Computed values

## potassium lead oxide (K2PbO2) (space group No. 2)
DFT-HSE06 results
calculated smallest direct gap: 2.73 eV
calculated band-gap energy (incl. SOC): 2.72 eV
calculated Eg^dir (with SOC): 2.72 eV

## TlSmP2Se6 (space group P21)
DFT-HSE06 results
remark: 4f levels left out
calculated smallest direct gap: 2.35 eV
calculated band-gap energy (incl. SOC): 2.06 eV
calculated Eg^dir (with SOC): 2.33 eV

## cesium bismuth oxide (Cs3BiO3) (space group No. 198)
DFT-HSE06 results
calculated smallest direct gap: 4.33 eV
calculated band-gap energy (incl. SOC): 4.22 eV
calculated Eg^dir (with SOC): 4.22 eV

## cesium neptunium fluoride (CsNpF6) (space group No. 148)
DFT-HSE06 results
calculated smallest direct gap: 3.50 eV

## C11H10ClNO2S (space group P-1)
r2SCAN+rVV10 results
calculated smallest direct gap: 3.89 eV

## silver plutonium chloride (AgPuCl6) (space group No. 148)
DFT-HSE06 results
calculated smallest direct gap: 1.12 eV

## Cs2KPd3F12 (space group C2)
DFT-HSE06 results
calculated smallest direct gap: 2.39 eV

## francium silver fluoride (FrAgF6) (space group No. 166)
DFT-r2SCAN results
calculated smallest direct gap: 2.13 eV
calculated band-gap energy (incl. SOC): 1.89 eV
calculated Eg^dir (with SOC): 2.03 eV

## C5H11F3N2 (space group P-1)
DFT-HSE06 results
calculated smallest direct gap: 5.89 eV
calculated band-gap energy (incl. SOC): 5.89 eV

## Br2 Cl1 Li6 N1 (space group No. 87)
DFT-r2SCAN results
calculated smallest direct gap: 3.03 eV

## cesium cobalt fluoride (Cs4Co3F10) (space group No. 2)
DFT-HSE06 results
calculated smallest direct gap: 4.84 eV

## thallium actinium scandium telluride (Tl2AcScTe4) (space group No. 10)
DFT-HSE06 results
calculated smallest direct gap: 1.05 eV
calculated band-gap energy (incl. SOC): 0.66 eV
calculated Eg^dir (with SOC): 0.92 eV

## francium osmium oxide (Fr4OsO4) (space group No. 87)
DFT-HSE06 results
calculated smallest direct gap: 2.17 eV

## C10H18P2Sn (space group No. 15)
DFT-HSE06 results
calculated smallest direct gap: 3.09 eV
calculated band-gap energy (incl. SOC): 3.08 eV
calculated Eg^dir (with SOC): 3.08 eV

## F3 K2 Mo1 Na1 O3 (space group No. 102)
DFT-HSE06 results
calculated smallest direct gap: 4.65 eV
calculated band-gap energy (incl. SOC): 4.65 eV

## rubidium thallium calcium bromide (RbTlCaBr4) (space group No. 107)
DFT-HSE06 results
calculated smallest direct gap: 5.11 eV
calculated band-gap energy (incl. SOC): 4.57 eV
calculated Eg^dir (with SOC): 4.61 eV